First-principles data

[rev-vdW-DF2] Ru(CO) adsorbed on Ru(0001) precovered with 9.8 O per nm², 1.02 nm² cell: net Bader charge on the adsorbate = 0.33 e, work function change on adsorption = -0.39 eV, highest harmonic wavenumber of the adsorbate = 1960 cm-1